Compound & Symmetry & Case & Functional & Remark & Principal ²⁹Si hyperfine value (smallest in size) [MHz] & Principal ²⁹Si hyperfine value (middle in size) [MHz] & Principal ²⁹Si hyperfine value (largest in size) [MHz] \\
\hline
diamond cubic silicon & - & nearest-neighbor F$_{i}$–Au$_{Si}$ pair, charge 0, spin 1, about Cs symmetry, nucleus: Si with 4 Si at 2.36 Å, 3.71 Å from the atom with the most spin, mean of 4 alike & HSE & the ground state is unsure; the isotropic part lacks core polarization & -7.25 & -7.54 & -11.7 \\
4H-SiC & P63mc & N on C's site next to O on C's site, 4H polytype, charge 0, spin 1/2, on the hexagonal site of C and the quasi-cubic site of C, about Cs symmetry, nucleus: Si with 3 C at 1.86 to 2.00 Å and 1 Si at 2.47 Å, 2.47 Å from the atom with the most spin & HSE & this charge is never the stable one; the isotropic part lacks core polarization & -22.2 & -22.3 & -28.6 \\